Calculations on Ni₃Pt₂ (Pm, No. 6) with r2SCAN meta-GGA yield a worst-axis ρ0λ of 14.8 ×10⁻¹⁶ Ω m² and a current spin polarisation P of 46 %.

Calculations on LaRuB₄ (Pbam, No. 55) with r2SCAN meta-GGA yield a magnitude of e²qQ/h at the Ru site of 67.5 MHz and a highest NQR transition frequency for Ru of 20.1 MHz.

Calculations on C13H9BrF5N (Pc) with r2SCAN+rVV10 yield an energy separation ΔE to the next valence band of 0.00 eV.

With r2SCAN meta-GGA, we obtain for bandylite (Cu[B(OH)₄]Cl) a d ln M/d ln V of 0.02 and a K of 34.8 GPa.

Calculations on La₂Sn₃ (P4/mbm, No. 127) with r2SCAN meta-GGA yield a tin 5p occupation number per atom of 2.6 and an occupied Sn 5p band center relative to the Fermi level of -2.44 eV.

Calculations on Hf10AuSn7 (P-31m) with r2SCAN meta-GGA yield a partial DOS of Hf 5d states at EF per eV and Hf atom of 0.80, a partial DOS of Au 5d states at EF per eV and Au atom of 0.10, a partial DOS of Sn 5s states at EF per eV and Sn atom of 0.012 and a partial DOS of Sn 5p states at EF per eV and Sn atom of 0.12.

Calculations on BaAgAsS₃ (C2/m, No. 12) with r2SCAN+rVV10 yield an energy separation ΔE to the next valence band of 0.14 eV.

Calculations on Y₃Cu₄As₄O₂ (I4/mmm, No. 139) with r2SCAN meta-GGA yield a σ_abs/V for a small spherical nanoparticle in water at λ = 400–700 nm of 13 μm²/μm³ and a σ_abs/V for a small spherical nanoparticle in water at λ = 700–1350 nm of 9.6 μm²/μm³.